Relaxed structures from a DFT study of the reaction AlCl3* → AlCl2* + Cl* on Al-terminated RuAl(100) precovered with 1.9 chd per nm²

They can include metastable forms and reference structures, such as a clean host or a free molecule. Learned potentials proposed many of the starting structures, and made any amorphous part.

A slab (Al72C18H24Ru54), relaxed in rev-vdW-DF2 with the first 72 atoms held:
168
Lattice="12.6974 0 0 0 12.6974 0 0 0 27.5" pbc="T T F"
Al 0 0 6
Al 4.233 0 6
Al 8.465 0 6
Al 2.116 2.116 6
Al 6.349 2.116 6
Al 10.581 2.116 6
Al 0 4.233 6
Al 4.233 4.233 6
Al 8.465 4.233 6
Al 2.116 6.349 6
Al 6.349 6.349 6
Al 10.581 6.349 6
Al 0 8.465 6
Al 4.233 8.465 6
Al 8.465 8.465 6
Al 2.116 10.581 6
Al 6.349 10.581 6
Al 10.581 10.581 6
Ru 2.116 0 7.496
Ru 6.349 0 7.496
Ru 10.581 0 7.496
Ru 0 2.116 7.496
Ru 4.233 2.116 7.496
Ru 8.465 2.116 7.496
Ru 2.116 4.233 7.496
Ru 6.349 4.233 7.496
Ru 10.581 4.233 7.496
Ru 0 6.349 7.496
Ru 4.233 6.349 7.496
Ru 8.465 6.349 7.496
Ru 2.116 8.465 7.496
Ru 6.349 8.465 7.496
Ru 10.581 8.465 7.496
Ru 0 10.581 7.496
Ru 4.233 10.581 7.496
Ru 8.465 10.581 7.496
Al 0 0 8.993
Al 4.233 0 8.993
Al 8.465 0 8.993
Al 2.116 2.116 8.993
Al 6.349 2.116 8.993
Al 10.581 2.116 8.993
Al 0 4.233 8.993
Al 4.233 4.233 8.993
Al 8.465 4.233 8.993
Al 2.116 6.349 8.993
Al 6.349 6.349 8.993
Al 10.581 6.349 8.993
Al 0 8.465 8.993
Al 4.233 8.465 8.993
Al 8.465 8.465 8.993
Al 2.116 10.581 8.993
Al 6.349 10.581 8.993
Al 10.581 10.581 8.993
Ru 2.116 0 10.489
Ru 6.349 0 10.489
Ru 10.581 0 10.489
Ru 0 2.116 10.489
Ru 4.233 2.116 10.489
Ru 8.465 2.116 10.489
Ru 2.116 4.233 10.489
Ru 6.349 4.233 10.489
Ru 10.581 4.233 10.489
Ru 0 6.349 10.489
Ru 4.233 6.349 10.489
Ru 8.465 6.349 10.489
Ru 2.116 8.465 10.489
Ru 6.349 8.465 10.489
Ru 10.581 8.465 10.489
Ru 0 10.581 10.489
Ru 4.233 10.581 10.489
Ru 8.465 10.581 10.489
Al 12.689 0.004 11.946
Al 4.252 -0.001 11.988
Al 2.114 2.122 11.973
Al 6.328 2.114 11.956
Al 10.601 2.121 11.961
Al 0.009 4.229 11.965
Al 4.23 4.232 11.978
Al 8.464 4.245 11.976
Al 2.111 6.346 11.962
Al 10.565 6.345 11.963
Al 6.369 6.352 11.964
Al 0.01 8.462 11.953
Al 4.227 8.477 11.974
Al 8.459 8.463 11.978
Al 2.128 10.578 11.967
Al 6.344 10.579 11.973
Al 10.577 10.576 11.956
Al 8.454 12.686 11.968
Ru 10.551 0.008 13.492
Ru 0.021 2.119 13.532
Ru 8.474 2.114 13.452
Ru 4.192 2.156 13.533
Ru 6.351 4.25 13.504
Ru 10.561 4.219 13.522
Ru 4.242 6.356 13.457
Ru 12.692 6.351 13.498
Ru 6.322 8.448 13.519
Ru 10.584 8.461 13.52
Ru 0.03 10.575 13.497
Ru 2.127 12.696 13.46
Ru 6.367 12.693 13.536
Ru 2.15 4.184 13.574
Ru 8.451 6.306 13.588
Ru 2.142 8.512 13.556
Ru 4.205 10.555 13.558
Ru 8.468 10.619 13.561
Al 12.691 0.001 14.703
Al 6.334 2.132 14.703
Al 2.135 6.343 14.709
Al 8.444 8.466 14.75
Al 10.611 10.601 14.75
Al 4.225 0.02 14.841
Al 10.577 2.101 14.842
Al 0.005 4.23 14.757
Al 10.58 6.328 14.778
Al 0.021 8.471 14.763
Al 6.327 10.571 14.769
Al 6.311 6.329 14.878
Al 8.466 0.098 15.03
Al 8.449 4.122 15.001
Al 4.254 4.32 15.029
Al 4.221 8.395 15.006
Al 2.117 10.675 15.015
Al 2.119 2.014 15.056
H 6.592 2.586 16.697
H 2.265 6.951 16.655
H 0.203 12.19 16.678
C 8.849 0.533 17.035
C 4.533 4.838 17.042
C 3.641 0.623 17.105
C 10.027 1.44 17.084
C 2.465 1.537 17.057
C 8.578 3.487 17.063
C 5.704 5.754 17.115
C 4.259 7.803 17.076
C 2.181 11.281 17.077
C 9.873 2.811 17.159
C 5.545 7.126 17.2
C 3.476 11.951 17.189
H 4.639 1.036 17.289
H 11.025 1.022 17.256
H 10.764 3.429 17.317
H 6.699 5.345 17.313
H 4.363 11.326 17.343
H 6.435 7.744 17.363
H 2.749 2.505 17.508
C 7.389 2.611 17.494
H 4.8 3.879 17.521
C 3.053 6.933 17.459
C 0.987 12.159 17.488
H 9.131 12.249 17.459
H 8.613 4.44 17.618
H 4.267 8.766 17.611
H 2.192 10.318 17.613
H 2.443 4.87 17.719
H 6.809 0.549 17.839
H 0.42 1.526 17.849
C 3.363 5.47 17.828
C 1.331 0.905 17.891
C 7.726 1.162 17.884
H 6.849 3.093 18.328
H 2.503 7.404 18.294
H 0.428 11.672 18.306
H 8.047 1.166 18.943
H 3.623 5.449 18.904
H 1.645 0.886 18.953
